At the r2SCAN level, tetragonal barium beryllium hydride BaBeH4 (space group P4_2/nmc, #137) shows an avg. Bader charge (Ba) of 1.54 e, an avg. Bader charge (Be) of 1.61 e and an avg. Bader charge (H) of -0.79 e. According to r2SCAN, orthorhombic tantalum chromium boride TaCrB2 (space group Amm2, #38) has an avg. Bader charge (Ta) of 1.32 e, an avg. Bader charge (Cr) of 0.69 e and an avg. Bader charge (B) of -1.00 e. According to r2SCAN, rhombohedral Au (space group R-3m, #166) has an avg. Bader charge (Au) of 0.00 e. According to r2SCAN, orthorhombic Pd-Al compound PdAl7 (space group Cmcm, #63) has an avg. Bader charge (Pd) of -2.43 e and an avg. Bader charge (Al) of 0.35 e.